Computed values

Task: estimate the r²SCAN result for the (10-10) surface of hexagonal lanthanum indium oxide La4InO3 (P6_3/mmc, no. 194).
Answer: WF 2.76 eV

Q: What does Boltzmann equation in the hybrid HSE06, with P's mass set to 10.8 give for rhombohedral boron subphosphide (B6P) (R-3m, no. 166) (temperature: 300, grain: 20, mass of: P, mass: 10.8)?
A: The orientationally averaged κ_ph at T = 300 K from the BTE with HSE06 force constants and an artificial mass for one element is 221.66 W/m·K, the largest principal value of the HSE06 BTE lattice thermal conductivity tensor at 300 K after mass substitution on one element is 222.72 W/m·K, the smallest principal value of the HSE06 BTE lattice thermal conductivity tensor at 300 K with the mass of one element artificially altered is 219.56 W/m·K, the phonon thermal conductivity anisotropy (highest/lowest direction) at 300 K from the Boltzmann equation in HSE06, with mass substitution on one element is 1.01, the average κ_L without isotope scattering at 300 K (HSE06 BTE, one element's mass modified) is 271.04 W/m·K and the mean relative phonon linewidth at 300 K (BTE, HSE06, one element's mass changed) is 0.11 %.

Task: estimate the r²SCAN result for the (105) surface of tetragonal dysprosium cobalt boride DyCo2B2 (I4/mmm, no. 139) (non-spin-polarized).
Answer: WF 3.33 eV

Task: estimate the r2SCAN+rVV10 result for hexagonal GaSi4As (P6_3mc, no. 186).
Answer: magnetic moment 0.00 μB per atom

Task: estimate the HSE06+D3 result for trigonal InGeSe (P-3m1, no. 164).
Answer: magnetic moment 0.00 μB per atom

Task: estimate the r²SCAN result for LaTa3O9 (Pmmm).
Answer: magnetic moment 0.00 μB per atom

Task: estimate the r²SCAN result for orthorhombic LaCrOS2 (Pnma, no. 62).
Answer: theoretical energy gap 1.46 eV

Q: What does r2SCAN0 give for monoclinic K4Hf2(O2)F10 (C2/m, no. 12)?
A: The volume per atom is 14.6 Å3/atom.

Task: estimate the GGA-PBEsol result for tetragonal intermetallic Sc2HfAu6 (I4/mmm, no. 139).
Answer: volume per atom 17.9 Å3/atom

Task: estimate the r2SCAN+rVV10 result for hexagonal intermetallic Cs2MgSn (P6_3/mmc, no. 194).
Answer: volume per atom 44.2 Å3/atom

Task: estimate the r²SCAN result for monoclinic lithium samarium iridium oxide LiSm2IrO6 (P2_1/c, no. 14) (remark: 4f moments left out).
Answer: magnetic moment 0.00 μB per atom

Task: estimate the r²SCAN result for monoclinic lanthanum scandium aluminum oxide La2ScAlO6 (P2_1/c, no. 14) (remark: without LO-TO splitting).
Answer: highest-frequency Γ mode without LO–TO splitting 720 cm-1

Task: estimate the r2SCAN+U result for the (140) surface of orthorhombic nickel manganese oxide NiMnO3 (Pnma, no. 62).
Answer: surface energy σ 1.24 J m⁻²

Q: What does r²SCAN give for ZnSc9N10 (P-3m1)?
A: The magnetic moment is 0.00 μB per atom.

Task: estimate the r²SCAN result for the (103) surface of tetragonal Lu2HfZrAuTl3 (P4mm, no. 99).
Answer: surface energy σ 1.07 J m⁻²

Q: What does r2SCAN, harmonic give for orthorhombic intermetallic TaZn5 (Cmmm, no. 65) (element: Zn)?
A: The one-dimensional root-mean-square displacement of zinc at 298 K from r2SCAN is 0.09 angstrom.